Simulation summary

Zn5MgS5Se (space group #156) was studied in PET-MAD-S 1.6 (machine-learned potential), where its elastic stiffness c44 equals 25.35 GPa, its ν (Hill average) equals 0.310, its polycrystalline longitudinal sound velocity equals 5.255 km s⁻¹, its transverse elastic wave velocity in the polycrystal equals 2.760 km s⁻¹ and its Debye temperature (elastic) equals 335.2 K.